DFT results

At the r2SCAN level, AlBaPd (space group Cmcm) shows a mean atomic volume of 24 A^3/atom. At the r2SCAN+rVV10 level, Cl4InTl3 (space group Im-3m) shows a mean atomic volume of 27 A^3/atom.